Simulation summary

orthorhombic SnMoS₄ (Cmmm, #65) was studied in PBEsol, where its average volume per atom equals 20.8 Å³/atom.